Simulation summary

single C atom adsorbed on Mo(100) by transition-state theory on PBEsol (remark: the same calculation in r2SCAN+rVV10 missed its lab check on barriers; probably depends on the cell's size) -> rate per path of hopping in the easiest direction (25 °C) 8.3e-19 s⁻¹, rate per path of hopping in the easiest direction (100 °C) 1.5e-12 s⁻¹, rate per path of hopping in the easiest direction (250 °C) 2.1e-05 s⁻¹, rate per path of hopping in the easiest direction (400 °C) 0.20 s⁻¹
reaction Ni(CH2CHCH2)(Cp)* → Ni(Cp)* + CH2CHCH2* on Ni/Si-terminated NiSi(111) precovered with 3.5 CH3 per nm², 1.16 nm² cell by rev-vdW-DF2 (remark: this method missed its lab check on clean surfaces' barriers; the layer rearranges into a higher form than its reference, and a lower one may exist; DFT didn't follow the whole path) -> activation barrier from the adsorbed reactant 0.45 eV, energy of the transition state relative to the gas-phase reactant -0.70 eV
pristine RuO2(110), ordered monolayer of the thiol C4H10S (R-SH → RS* + H*, R = butyl, H* on a surface anion), 5.1 molecules per nm², 2 per cell by r²SCAN+rVV10 on rev-vdW-DF2 geometries (remark: not checked against measurements; r2SCAN+rVV10's magnetism here may be an artefact; without spin, though the layer may be magnetic) -> reaction energy per molecule (from the uncoated surface and the gas, negative if favourable) -2.30 eV
cubic Ni3Si (Pm-3m, #221), vacancy-mediated migration of Be, on Ni's site, paired with a vacancy of Ni by r2SCAN meta-GGA -> Bader charge of Be (in the lowest state) 1.55 e, magnetic moment of Be (in the lowest state) 0 μB, relaxation volume (in the lowest state) -5.5 Å³, shortest Be-Ni distance (in the lowest state) 2.32 Å, shortest Be-Si distance (in the lowest state) 2.52 Å
hydroxyl-covered monoclinic HfO2(-111) with OH densities of 2.3 nm⁻² (terminal) and 2.3 nm⁻² (bridging), surface O atom (bonded to 3 Hf, and to Ti of the adsorbate; 1.3 Å below the adsorbate-free surface's top heavy atom) beside the adsorbed product of the step O-Ti(OiPr)3* + H2O → O-Ti(OH)(OiPr)2* + iPrOH (earlier: Ti(OiPr)4 binds at O-H and loses OiPr as iPrOH), coverage 0.76 per nm² by r²SCAN on r²SCAN+rVV10 geometries (remark: the product may have lower forms) -> Bader charge of O (ground state) -1.33 e, Bader charge of O (with the core hole, counting its charge) -0.82 e
ZrN (Fm-3m), S trapped at a vacancy of Zr, S next to 1 N, including the vacancy's formation, S taken from H2S with release of H2, removed Zr referred to the pure element by PBEsol on rescaled r²SCAN geometries (remark: not checked against measurements) -> solution energy (without zero-point energy) 6.41 eV, solution energy (with zero-point energy from r2SCAN) 6.33 eV
Br adsorbed on clean InP(110), coverage 2.7 nm⁻², removal of one surface atom as PBr3(g), 1.47 nm² cell by rev-vdW-DF2//r²SCAN+rVV10 (remark: not checked against measurements; a rebuilt layer, which a real surface needn't reach; an upper bound) -> removal energy (at the easiest site found, with any ligands taken from the surface) 3.98 eV
rutile (TiO2), Cu(Ti), charge -3, atom: Ti with 6 O at 1.84 to 2.05 Å, 3.5 Å from the defect by r2SCAN meta-GGA -> Bader charge of Ti (ground state) 2.31 e, change in the Bader charge of Ti (from the perfect crystal) -0.04 e
Si DB with Si_2O backbonding near the interface of Hf0.5Zr0.5O2/SiO2/Si(001), 0.6 Å into the Si from interface 1, the upper (001) face of Si against SiO2, total charge 0, reaction: Si• + H2 → Si-H + H by RPBE (remark: one path at one site in one model; the same calculation in HSE06 missed its lab check) -> reaction energy from separated reactants to separated products 1.26 eV
near-interfacial nitrogen vacancy in the Al2O3/Al0.25Ga0.75N(0001) system, 1.5 Å into the Al0.25Ga0.75N from interface 1, the Ga face, (0001), of Al0.25Ga0.75N against Al2O3 by HSE06 hybrid DFT (remark: one site in one model; a metastable level; the defect moves or rebonds away from this site; includes a wider rearrangement of the stack; an unsure charge correction; this method missed its lab check) -> transition level above valence band of Al0.25Ga0.75N (+3/+2) 3.08 eV, transition level above valence band of Al0.25Ga0.75N (+2/+1) 1.66 eV
non-crystalline GeSe2, reaction Ge-Se + H2S → Ge-SH + H-Se of one molecule with one Ge-Se bond, at one 2.39 Å bond picked as typical, with the attacked Ge bonded to 4 Se, and the leaving Se to 1 Se and 1 Ge at an angle of 102° to the bond by transition-state theory on r²SCAN+rVV10 (remark: not checked against measurements; a learned potential made the glass; the highest of 3 saddles; includes a lasting rearrangement of the glass; no tunnelling or back reaction) -> log10 of the rate per bond in s⁻¹ (in equilibrium with the gas at 1 bar, 400 °C) -5.9, log10 of the rate per bond in s⁻¹ (in equilibrium with the gas at 1 bar, 900 °C) -1.2
clean GaN(10-10) surface, Si atom (in C2H7Si; bonded to H and 2 C, and to N of the surface) of reacted SiHMe3 (split into C2H7Si (on N) and CH3 (on Ga)), coverage 1.01 per nm² by PBEsol ΔSCF on r²SCAN+rVV10 geometries (remark: not checked against measurements; other products may be lower) -> core-level Si 2p3/2 binding-energy shift (relative to Si bonded to H and 3 C in gaseous SiHMe3) 0.03 eV
gas-phase dissociative ionization e⁻ + RhCp(vtms)(CO) → RhCp(vtms) + CO⁺ + 2 e⁻, vtms: vinyltrimethylsilane by ωB97M-V//ωB97X-D3(BJ) (remark: not checked against measurements) -> thermochemical threshold energy at 0 K 15.77 eV
bare Ge(100) slab with p(2×2) dimer buckling, C atom (in C3H8N; bonded to 3 H and N) of the adsorbed product of the step Hf(NEtMe)4 → Hf(NEtMe)3* + NEtMe*, coverage 0.78 per nm² by HSE06 ΔSCF on r²SCAN+rVV10 geometries (remark: not checked against measurements; the product may have lower forms) -> core-level C 1s binding-energy shift (relative to C bonded to 3 H and N in gaseous Hf(NEtMe)4, a mean over 4 such atoms) -0.69 eV
(CH3)2NNH2* → N(CH3)2* + NH2* step on p-cymene-precovered Ru(0001) (0.6 cymene nm⁻²), 1.59 nm² cell, cymene: p-cymene by optB88-vdW//rev-vdW-DF2 (remark: the same calculation in rev-vdW-DF2 missed its lab check on clean surfaces' barriers; the clean surface's cell may differ in width) -> energy of the transition state less that on the clean surface, both relative to the gas 0.23 eV
tetragonal BaTiO3(001) thin film (space group P4mm) with platinum (001) top and bottom electrodes shorted together, 17 cation planes thick, ending in BaO, fcc Pt strained to fit the film, abrupt single-domain model, with Ca in place of all the outermost cations at its top interface, polarized away from the top interface, reached by spontaneous reversal from the opposite polarity, planes counted from the interface that the polarization points away from by r²SCAN+rVV10 (remark: not checked against measurements) -> out-of-plane polar cation-anion offset in cation plane 1 0.47 Å, out-of-plane polar cation-anion offset in cation plane 2 0.11 Å, out-of-plane polar cation-anion offset in cation plane 3 0.18 Å, out-of-plane polar cation-anion offset in cation plane 4 0.14 Å, out-of-plane polar cation-anion offset in cation plane 5 0.14 Å, out-of-plane polar cation-anion offset in cation plane 6 0.15 Å
Cl loss from adsorbed AlCl3 to give AlCl2* and Cl* on the Al/Rh termination of RhAl(110) after preadsorption of 3.0 CH2CHCH2/nm², 1.01 nm² cell by RPBE//rev-vdW-DF2 -> activation barrier from the adsorbed reactant 0.90 eV, energy of the transition state relative to the gas-phase reactant 0.08 eV
bare monoclinic ZrO2(-111), F atom (bonded to Zr of the surface) of reacted SiMe3F (split into C3H9Si (on O) and F (on Zr)), coverage 0.75 per nm² by r²SCAN+rVV10 (remark: other products may be lower) -> bond length F-Zr (to the surface) 2.06 Å, height above the adsorbate-free surface's top heavy atom 0.3 Å
non-crystalline HfAl2O5, one Ne atom, at one cell's bottleneck, in a ring of 3 Al, 1 Hf and 4 O atoms, centred 2.01 Å from the nearest atom of the undisturbed glass, closest contact Ne to O 2.18 Å by transition-state theory on r²SCAN+rVV10 (remark: not checked against measurements; a learned potential made the glass; bonds of the glass change; uncertain by an order of magnitude or more; a real film may be far more permeable) -> log10 of the permeability in mol/(m s Pa) (that cell's, dilute gas, 25 °C) -54.3, log10 of the permeability in mol/(m s Pa) (that cell's, dilute gas, 200 °C) -39.5, log10 of the permeability in mol/(m s Pa) (that cell's, dilute gas, 400 °C) -32.0
Si3Ge (P-4m2) with V on 6.25% of the Ge sites (7.5×10²⁰ cm⁻³), ordered alloy, periodic array of neutral dopants, at the undoped r2SCAN lattice, no spin-orbit coupling by r2SCAN meta-GGA (remark: not checked against measurements) -> energy of the conduction valley at 0.33 of the way from Γ to Z relative to the band edge (undoped host) 0.189 eV
amorphous oxide of Ga and Zn in the atomic ratio 1:5, O atom (bonded to 2 Ga; to 2 Ga and 1 Zn without the defect; 3.12 Å from the defect) at interstitial H (charge -1; as a hydroxyl; nearest metals Ga at 2.4 Å, Zn at 2.6 Å, Zn at 2.7 Å, Zn at 2.8 Å and Zn at 2.8 Å) by LAK on r²SCAN geometries (remark: such values missed their lab check; a learned potential made the glass; metals trap two of the electrons, and in HSE06 such forms are almost never as stable as charge +1; includes a lasting rearrangement of the glass; the sign means little, as η is near 1) -> quadrupole coupling C_Q of ¹⁷O -4.81 MHz
an extra Ir atom in organosilicate glass (SiCOH) with one methyl group to three Si, Fermi level at mid-gap by DD-PBE0 on r²SCAN geometries (remark: not checked against measurements; the glass is a bond-switching model) -> most stable charge state 0.00 e
amorphous In-Ga-Zn oxide (In:Ga:Zn = 2:3:1), O atom (neighbours Ga at 1.87 Å (which has 4 O), Zn at 1.89 Å (4 O), In at 2.15 Å (6 O), In at 2.20 Å (6 O); 3.97 Å from the defect) at an O vacancy (charge 0; the missing O was bonded to 1 In and 2 Ga; nearest metals In at 1.3 Å, Ga at 1.8 Å, Ga at 2.4 Å, In at 3.3 Å and Zn at 3.5 Å) by HSE06 ΔSCF on r²SCAN geometries (remark: not checked against measurements; a learned potential made the glass) -> core-level O 1s binding-energy shift (relative to its element's mean in the defect-free film) 0.32 eV
individual V atom on a free-standing 1H-WS2 monolayer in which O occupies one S site of the upper S plane, where it lands from above, in a periodic sheet of 81 atoms by r²SCAN+rVV10 -> highest filled level relative to the vacuum (on the atom's side) -4.59 eV, lowest empty level relative to the vacuum (on the atom's side) -3.92 eV
O interstitial in amorphous InGaZnO4 (cooling rate 3 K/ps), mean over sites by HSE06 (relaxed in HSE06) (remark: a learned potential made the glass; not checked against measurements; it may sooner change its charge at most sites; a lower hop is often missed) -> lowest single-hop barrier (charge 0, the O-O bond passes to another pair of O) 1.33 eV
cubic Al3InAs4 (P-43m, #215), Li(i), an ordered alloy, with the pure elements as reservoirs by r²SCAN with HSE06 band edges (remark: a lower state may be missing; not checked against measurements) -> formation energy with Fermi level in mid gap -0.46 eV, most stable charge with Fermi level in mid gap 1 e
non-crystalline In–Ga–Zn oxide with [In]:[Ga]:[Zn] = 1:1:2, Zn atom (neighbours O at 1.92, 1.97, 2.00 and 2.21 Å; nearest metal Zn at 2.91 Å; 2.33 Å from the defect) at interstitial H (charge +1; as a hydroxyl; nearest metals Zn at 2.3 Å, Zn at 2.4 Å, Ga at 2.8 Å, Zn at 3.1 Å and Ga at 3.2 Å) by LAK ΔSCF on r²SCAN geometries (remark: not checked against measurements; a learned potential made the glass; without the cell's charged background, about 0.2 eV higher per unit of positive charge) -> core-level Zn 2p binding-energy shift (relative to its element's mean in the defect-free film) 0.57 eV
additional tungsten atom in the amorphous Si4O5N2 matrix, charge +2, mean over cells' lowest sites by r2SCAN meta-GGA (remark: a learned potential made the glass) -> Bader charge of W 1.48 e, net spin moment 3 μB
interstitial O near the interface of SiO2 on Si0.5Ge0.5(001) strained to Si, 8.6 Å into the Si0.5Ge0.5 from interface 1, bonded to 2 Si at charge 0, Fermi level at the VBM of Si0.5Ge0.5, against O2 molecules by HISS (remark: one site in one model; not converged with the cell's size; not checked against measurements) -> formation energy (charge 0) -3.10 eV
sphalerite (ZnS), Co(i) diffusion, path: the lowest for long-range travel, charge +1 by HSE06 hybrid DFT (remark: not checked against measurements) -> lowest principal value of the saddle's elastic dipole less the ground state's orientation average (positive if it expands the crystal) 1.7 eV, middle principal value of the saddle's elastic dipole less the ground state's orientation average (positive if it expands the crystal) 3.2 eV, highest principal value of the saddle's elastic dipole less the ground state's orientation average (positive if it expands the crystal) 4.3 eV
amorphous Ga-Zn oxide (Ga:Zn = 1:1), Zn atom (bonded to 4 O; 3.72 Å from the defect) at an O vacancy holding one H (charge +1; as H on metal; the missing O was bonded to 2 Ga and 1 Zn; nearest metals Ga at 1.5 Å, Ga at 2.1 Å, Zn at 2.3 Å, Ga at 3.3 Å and Ga at 3.4 Å) by HSE06 on r²SCAN geometries (remark: such values missed their lab check; a learned potential made the glass) -> quadrupole coupling C_Q of ⁶⁷Zn 16.6 MHz
aqueous reaction of HCl with GeF3-NH2 (a model cluster for the oxidised surface of germanium nitride) that breaks the Ge–N bond, 3 further explicit waters, etchant at 1 mol/L, its parts already together, an alternative to the lowest path found, associative path by DLPNO-CCSD(T)/CBS//B3LYP-D4 plus ωB97M-V/SMD solvation (remark: this method missed its lab check) -> Gibbs energy barrier at 25 °C (largest rise from the reactants or any minimum reached first) 86.9 kJ/mol